Simulation summary

## platinum(IV) selenide in R-3m, rhombohedral
GW (G0W0@r²SCAN) results
calculated electronic band gap: 0.81 eV
observed: PtSe2 (1T, P-3m1): band gap 0.62 eV (film, bilayer, scanning tunneling spectroscopy)

## Fe2CoPt in P4/mmm, tetragonal
r²SCAN+SOC results
mL(Fe) with spins along the c direction: 0.065 μ_B
mL(Co) with spins along the c direction: 0.065 μ_B
m_orb(Fe) for M ∥ a: 0.042 μ_B
m_orb(Co) for M ∥ a: 0.059 μ_B

## Te2Se in P6_3mc, hexagonal, point defect V_Se
hybrid DFT (HSE06) results
remark: further charges may be stable
(2+/0) CTL above the VBM: 0.66 eV
(2+/0) CTL below the CBM: 0.14 eV

## Mg4CrRh5 in P4/mmm, tetragonal
r²SCAN+SOC results
m_orb(Cr) for M ∥ a: 0.007 μ_B
Cr orbital magnetic moment (spin quantization axis along b): 0.007 μ_B

## YFe3 in P6_3/mmc, hexagonal
r²SCAN+SOC results
magnetic anisotropy constant K: -0.44 MJ/m³
E_MAE: -0.058 meV per magnetic atom

## Na2CeNdSe4 in P2/m
r²SCAN+rVV10 shifted to the HSE06 gap results
remark: 4f levels left out
calculated blueshift of the absorption onset from the bandgap: 0.17 eV
photon energy at which the direct absorption coefficient reaches 10 μm⁻¹: 4.80 eV
direct absorption coefficient at 589 nm: 0.00 per μm
ideal solar cell efficiency for a 0.5 μm thick absorber with direct absorption only: 5.0 %

## Ba4Pt2Au in I-42d, 197Au Mössbauer spectrum
DFT (r2SCAN) results
QS(Au): -1.14 mm/s
electric field gradient (EFG) Vzz at gold nuclei: -10.8 ×10²¹ V/m²
asymmetry parameter η of the Au EFG tensor: 0.00

## NiIrO4 in Cmmm, orthorhombic
r²SCAN+U results
asymmetry parameter η of the Ni EFG tensor: 0.48
electric field gradient (EFG) Vzz at iridium nuclei: 28.8 ×10²¹ V/m²
asymmetry parameter η of the Ir EFG tensor: 0.96